{"formula": "AgMnInTe3", "sg": "P1", "case": "neutral Te interstitial, 36-atom cell, from the pure elements", "xc": "mBEEF", "remark": "doubtful: it includes the strain energy of another functional's geometry", "E_form [eV]": 1.51}
{"formula": "potassium aluminum sulfide (KAlS2)", "sg": "C2/c, no. 15", "xc": "PBEsol+D3(BJ)", "ΔH_f [eV atom⁻¹]": -1.44}